Simulation summary

crystal  symmetry  case  theory  remark  result
UAsS  I4/mmm  neutral S vacancy, 30-atom cell, from the pure elements  SOGGA  doubtful: it includes the strain energy of another functional's geometry  formation energy E_f 4.60 eV
trigonal ordered Ga0.625Al0.375Te0.125Se0.875  No. 156  -  HSE06+D3(BJ)  -  computed widest band gap in the vicinity of the Fermi level 1.204 eV; computed energy gap between occupied and unoccupied states 1.204 eV
trigonal SnMgYb  No. 157  -  r²SCAN0  4f levels left out  computed widest band gap in the vicinity of the Fermi level 0.581 eV; computed energy gap between occupied and unoccupied states 0.581 eV
tetragonal SnZrO4  No. 88  -  r2SCAN  doubtful: the cell and its end members may not have kept one structure  mixing enthalpy with respect to P42/nmc ZrO2 and P42/nmc SnO2 -20.60 meV per atom
AgCu3Al3  R3m  (11-20) surface, 4.1 Å film  PET-MAD-S 1.6 (machine-learned potential)  doubtful: the cells may differ in a second way, such as a distortion that only some of them made, so their differences needn't come from the stated change  E_surf 1.27 J m-2
cubic Zn2HfSc  No. 225  -  r2SCAN  -  a-axis lattice constant 6.604 Å; crystallographic density Dx 8.170 g/cc; average nearest-neighbor distance ⟨dNN⟩ 2.859 Å; minimum atomic pair distance r_min 2.859 Å
trigonal Ti2ScBa3O9  No. 164  Ti-site Sn, on 1 of 4 sublattice sites  r2SCAN  -  maximum site-projected spin moment 0.244 μB
monoclinic Ga6CdN2P5  No. 5  middle pair  r2SCAN  -  a-axis lattice constant 5.196 Å; b-axis length 37.18 Å; lattice constant c 5.197 Å; shortest Cd–Cd distance 5.114 Å
TiFe3Al2  P4/mmm  neutral C interstitial, 24-atom cell  PBEsol  -  average DOS within approximately ±0.4 eV of the Fermi level 0.830 states/eV per atom; spin polarization near the Fermi level -29.21 %; total spin moment per cell 3.295 μB; maximum site-projected spin moment 1.021 μB
orthorhombic Ca4TeSF4  No. 65  -  rSCAN  doubtful: it includes the strain energy of another functional's geometry  formation energy per atom -3.32 eV per atom
rhombohedral Cu3Si2  No. 166  neutral Si on the Cu site (next to 6 Cu and 6 Si), 35-site supercell  rev-vdW-DF2  -  average DOS within approximately ±0.4 eV of the Fermi level 0.273 states/eV per atom
trigonal Pd2Ge  No. 157  Ge-site Ni (site 1 of 2), on 1 of 9 sublattice sites  PBEsol  -  ΔE_sub 2.60 eV
rhombohedral NiFe4  No. 166  -  PBEsol+DMFT  -  computed Eg 0.00 eV
orthorhombic ordered ScSe0.25S0.75  No. 65  neutral Se vacancy defect, 32-atom simulation cell, with respect to the elemental phases  PET-OMAD-S (machine-learned potential)  -  formation energy E_f 3.52 eV
cubic Rh3Ti  No. 221  (111) surface, d_slab = 11.0 Å  HSE06  -  average DOS within approximately ±0.2 eV of the Fermi level 0.629 states/eV per atom
Nb4Rh  R-3m  -  r²SCAN-L  -  average DOS within approximately ±0.2 eV of the Fermi level 0.863 states/eV per atom